DFT results

Compound & Space group & Case & Method & Remark & Result & experiment \\
\hline
CdGa2Zr & P4/mmm & at 1.5 GPa & LDA & - & density of states within about 0.2 eV of the Fermi energy 0.280 states/eV per atom; average Fermi velocity 7.900 10⁵ m/s & - \\
SiTiZr & I4/mmm & - & WC & - & density of states within about 0.2 eV of the Fermi energy 0.936 states/eV per atom & - \\
rhombohedral O3V2 & - & -2% biaxial strain in the (11-20) plane & mBEEF & - & density of states within about 0.2 eV of the Fermi energy 0.471 states/eV per atom; spin polarization around the Fermi energy 99.89 %; maximum local spin moment 1.953 Bohr magnetons & unstrained O3V2 (R-3c): ordered moment 1.2 μB (for V) \\
C2PtSc & P4/nmm & on the lattice of ScCoC2 & r2SCAN & - & density of states within about 0.2 eV of the Fermi energy 0.201 states/eV per atom & - \\
ZrHf2Ru & P4mm & - & PBEsol & - & density of states within about 0.2 eV of the Fermi energy 1.014 states/eV per atom; average Fermi velocity 3.627 10⁵ m/s; polycrystalline shear modulus in the Voigt-Reuss-Hill approximation 66.66 GPa; aggregate Young's modulus Y (VRH) 172.3 GPa; elastic constant C11 260.2 GPa; elastic constant C12 84.97 GPa & - \\
AsIn3P3Sb & Amm2 & on the lattice of In3GaP3As & PBEsol & - & density of states within about 0.2 eV of the Fermi energy 0.318 states/eV per atom & - \\
Ir3Mg & Imm2 & -0.75% biaxial strain in the (001) plane & vdW-DF-cx & - & density of states within about 0.2 eV of the Fermi energy 0.470 states/eV per atom; average Fermi velocity 5.560 10⁵ m/s; strain energy 2.630 meV per atom; mean in-plane stress σ∥ (positive = tensile) -3.930 GPa & - \\
GeNi2Y & R-3m & - & HSE06 & - & density of states within about 0.2 eV of the Fermi energy 0.452 states/eV per atom; average Fermi velocity 6.600 10⁵ m/s; polycrystalline shear modulus in the Voigt-Reuss-Hill approximation 44.42 GPa; aggregate Young's modulus Y (VRH) 117.4 GPa; elastic constant C11 226.9 GPa; elastic constant C12 88.86 GPa & - \\
Nb3Mo3PtAl & R3 & - & BEEF-vdW & doubtful: the average over energy may be far from the value at the Fermi level itself, and can even change the other way & density of states within about 0.2 eV of the Fermi energy 1.256 states/eV per atom & - \\
STeTi & P-3m1 & - & optB88-vdW & - & density of states within about 0.2 eV of the Fermi energy 0.546 states/eV per atom & - \\
C2MoTa & P6_3/mmc & - & EV93 & - & density of states within about 0.2 eV of the Fermi energy 0.460 states/eV per atom & - \\
Ga2Sr & P6/mmm & on the lattice of LaGa2 & optB88-vdW & - & density of states within about 0.2 eV of the Fermi energy 0.574 states/eV per atom; average Fermi velocity 4.354 10⁵ m/s & - \\
NbMo & Cmmm & - & r²SCAN-L & - & density of states within about 0.2 eV of the Fermi energy 0.666 states/eV per atom; average Fermi velocity 7.203 10⁵ m/s; energy relative to the CsCl-type phase 47.22 meV per atom & - \\
Ag8Al & I4/mmm & +3% biaxial strain in the (110) plane, other dimensions held & HISS & - & density of states within about 0.2 eV of the Fermi energy 0.238 states/eV per atom; strain energy 17.66 meV per atom; mean in-plane stress σ∥ (positive = tensile) 4.945 GPa & - \\
CoIn2Sc3 & P4/mmm & - & r2SCAN & - & density of states within about 0.2 eV of the Fermi energy 0.332 states/eV per atom; spin polarization around the Fermi energy 6.68 %; maximum local spin moment 1.568 Bohr magnetons & - \\
Al2Mg6Sr & P4/mmm & - & HSE06 & - & density of states within about 0.2 eV of the Fermi energy 0.297 states/eV per atom & - \\
ordered Sn0.875Si0.125 & R3m & -0.75% biaxial strain in the (11-20) plane & HSEsol & - & density of states within about 0.2 eV of the Fermi energy 0.032 states/eV per atom; strain energy 1.188 meV per atom; mean in-plane stress σ∥ (positive = tensile) -0.801 GPa & - \\
MgIrRhAl & F-43m & - & MS1 & - & density of states within about 0.2 eV of the Fermi energy 0.246 states/eV per atom; average Fermi velocity 10.05 10⁵ m/s; Drude ħω_p (rms average over x, y and z) 6.816 eV; direction-averaged ρλ 10.58 10⁻¹⁶ Ω m² & - \\
CuMgZn & Pm & - & HSE06 & - & density of states within about 0.2 eV of the Fermi energy 0.194 states/eV per atom & - \\
AsCu2Hf2PSi2 & P4mm & - & r²SCAN-L & - & density of states within about 0.2 eV of the Fermi energy 0.166 states/eV per atom & - \\
CdCu2Sr & R-3m & - & N12 & - & density of states within about 0.2 eV of the Fermi energy 0.443 states/eV per atom; average Fermi velocity 7.716 10⁵ m/s & - \\
B6MgTi2 & P6/mmm & - & r2SCAN & - & density of states within about 0.2 eV of the Fermi energy 0.195 states/eV per atom & - \\
BiPb2Sr & P4/mmm & +1.6% biaxial strain in the (110) plane, other dimensions held & OFR2 & doubtful & density of states within about 0.2 eV of the Fermi energy 0.582 states/eV per atom & - \\
ordered Ge0.5Sn0.5 & Pmma & - & WC & - & density of states within about 0.2 eV of the Fermi energy 0.094 states/eV per atom & - \\
CV2 & P-3m1 & -1.2% uniaxial strain along [11-20] & LDA & - & density of states within about 0.2 eV of the Fermi energy 0.550 states/eV per atom; strain energy 1.652 meV per atom; axial stress under uniaxial loading (tensile positive) -4.343 GPa & - \\
Ca2Rh2Hg & Immm & - & LDA & - & density of states within about 0.2 eV of the Fermi energy 0.700 states/eV per atom & - \\
InSc2Zn & Fm-3m & on the lattice of Sc2ZnAl & HSEsol & - & density of states within about 0.2 eV of the Fermi energy 0.492 states/eV per atom; average Fermi velocity 4.189 10⁵ m/s & - \\
Cu3O5Sr2 & Cmmm & - & PBEsol & - & density of states within about 0.2 eV of the Fermi energy 0.315 states/eV per atom & - \\
Lu3C2 & P-3m1 & - & HSE06 & - & density of states within about 0.2 eV of the Fermi energy 0.283 states/eV per atom & - \\
KRbAuBr3I & Pm & - & SOGGA11 & - & density of states within about 0.2 eV of the Fermi energy 0.645 states/eV per atom & - \\
MnTe & P4_2/mnm & - & PBEsol & not the ground state & density of states within about 0.2 eV of the Fermi energy 0.509 states/eV per atom; spin polarization around the Fermi energy -54.94 %; maximum local spin moment 4.411 Bohr magnetons & MnTe (NiAs type, P63/mmc): ordered moment 5 μB (for Mn) \\
Cu3TiZn4 & P4/mmm & - & PBEsol & - & density of states within about 0.2 eV of the Fermi energy 0.510 states/eV per atom; polycrystalline shear modulus in the Voigt-Reuss-Hill approximation 50.55 GPa; aggregate Young's modulus Y (VRH) 134.2 GPa; elastic constant C11 189.8 GPa; elastic constant C12 83.40 GPa; elastic constant C13 117.3 GPa & - \\